Computed values

| Crystal | Symmetry | System | Functional | Remark | Result |
|---|---|---|---|---|---|
| Ta | Im-3m | free-standing 0.7 nm thick (110) film, 3 atomic layers, with 6.5 N atoms/nm² adsorbed in an ordered layer on the top face, 300 K, current along [1-1-1] | r2SCAN meta-GGA | not checked against measurements | width-normalised Sharvin conductance GSh/W 7.95 G₀/nm; conductance per unit cross-section in the ballistic limit 0.877 ×10¹⁵ S/m²; bulk-normalized ballistic conductance per area 0.514; σ/σ_bulk in the constant relaxation time approximation with τ = τ_bulk 0.290; ballistic conductance ratio G/G_clean (same crystallographic direction) 0.613 |
| diamond cubic Si | Fd-3m | pair made of the H interstitial and Sn at a substitutional site, charge 0, spin 1/2, about C3v symmetry, nucleus: Sn with 4 Si at 2.55 to 2.83 Å, part of the defect and with the most spin | PBEsol on HSE06 geometries | this charge is never the stable one; sensitive to the k-mesh | spin-up minus spin-down electron count in the atom's Voronoi cell 0.169 electrons |
| F added to a threefold-coordinated Si atom (bonded to three O) near the interface of SiO2 with the polar surfaces of 4H-SiC | - | 4.6 Å into the amorphous SiO2 from interface 1, the Si face (0001) of 4H-SiC against SiO2 | HSE06 hybrid DFT | one site in one model; the site was built around H, so may be tight; a lower structure may be missing; not checked against measurements | binding energy (positive if bound) relative to interstitial F 3.2 Å into the amorphous SiO2 (Fermi level at the VBM of 4H-SiC) 4.26 eV; binding energy (positive if bound) relative to interstitial F 3.2 Å into the amorphous SiO2 (Fermi level at mid-gap of 4H-SiC) 4.43 eV; binding energy (positive if bound) relative to interstitial F 3.2 Å into the amorphous SiO2 (Fermi level at the CBM of 4H-SiC) 3.33 eV |
| α-cristobalite SiO2(101) with 4.9 single silanols per nm² | - | N atom (in C6H16MoN3; bonded to H and Mo; accepting an H bond from O) of the adsorbed product of the step O-Mo(NtBu)2(NMe2)* → O-Mo(NtBu)(NMe2)(NH)* + Me2C=CH2 (earlier: Mo(NtBu)2(NMe2)2 binds at O-H and loses NMe2 as HNMe2), coverage 0.61 per nm² | PBEsol ΔSCF on r2SCAN+rVV10 geometries | not checked against measurements; the product may have lower forms | core-level N 1s binding-energy shift (relative to N bonded to C and Mo in gaseous Mo(NtBu)2(NMe2)2) 0.70 eV |